[GGA-PBEsol] half-Heusler TiRhSb in F-43m, (110) surface, 10.7 Å film: CBM depth below vacuum = 4.18 eV
[r²SCAN] Ba2CN2Br2 in C2/m, (010) surface, 9.2 Å thick: CBM depth below vacuum = 1.30 eV
[r2SCAN+rVV10] Ca2HfPbO6 in P21/c, (010) surface, 11.6 Å thick: CBM depth below vacuum = 4.11 eV
[r²SCAN] BaIrP in Cmce, (001) surface, 7.7 Å thick: CBM depth below vacuum = 3.78 eV
[HSE] hafnium germanate (HfGeO4) in P-421m, (100) surface, 4.6 Å thick: CBM depth below vacuum = 4.31 eV
[HISS] lead metastannate (PbSnO3) in R-3c, (11-20) surface, 8.7 Å thick: CBM depth below vacuum = 3.48 eV
[r²SCAN] Ge4Si in I41/amd, (101) surface, H-passivated thin film, t = 11.8 Å: CBM depth below vacuum = 3.39 eV
[TM] TlHfS2F in P21/m, (010) surface, 12.7 Å thick: CBM depth below vacuum = 4.20 eV
[GGA-PBEsol] cadmium metastannate (CdSnO3) in R3c, (11-20) surface, 5.5 Å thick: CBM depth below vacuum = 5.40 eV
[r2SCAN+rVV10] Mg2ZnO3 in Cmmm, (010) surface, 12.7 Å film: CBM depth below vacuum = 2.39 eV
[N12-SX] hafnium pentatelluride (HfTe5) in Cm, two-dimensional crystal, 1 ML: CBM depth below vacuum = 3.99 eV
[HSE] La2YIn3Te6 in C2/m, (010) surface, 13.3 Å film: CBM depth below vacuum = 2.91 eV
[TM] RbAu2PSe4 in I222, (010) surface, 12.0 Å thick: CBM depth below vacuum = 3.48 eV
[optB88-vdW] In2AlAs3 in Cmc21, (110) surface, 4.1 Å thick: CBM depth below vacuum = 3.61 eV
[GGA-PBEsol] AuAlS2 in C2/c, (001) surface, 11.7 Å thick: CBM depth below vacuum = 4.12 eV
[HSE] AcAt3 in P63/m, (0001) surface, 7.4 Å thick: CBM depth below vacuum = 3.25 eV
[optB88-vdW] ilmenite-type zinc metasilicate, (11-20) surface, 4.8 Å thick: CBM depth below vacuum = 4.02 eV
[SCAN] PbAt2 in P63mc, two-dimensional crystal, 4-layer stack: CBM depth below vacuum = 4.02 eV
[HSE] CdHg2STe2 in Cmc21, (010) surface, 7.7 Å thick: CBM depth below vacuum = 4.07 eV
[r2SCAN+D3(BJ)] Cd5OS4 in I-4m2, (100) surface, 8.1 Å thick (remark: doubtful: the cells may differ in a second way, such as a distortion that only some of them made, so their differences needn't come from the stated change): CBM depth below vacuum = 4.41 eV
[r²SCAN] Rb2SiH5F in I4mm, (100) surface, 11.4 Å thick: CBM depth below vacuum = 1.30 eV
[r2SCAN+SOC] SrAuP in P-6m2, (11-20) surface, 6.4 Å film: CBM depth below vacuum = 3.69 eV
[r2SCAN+rVV10] BaCF in C2/m, (010) surface, 8.7 Å thick: CBM depth below vacuum = 1.00 eV
[HISS] GeSi3 in Pmmn, (100) surface, H-passivated thin film, t = 5.8 Å: CBM depth below vacuum = 2.94 eV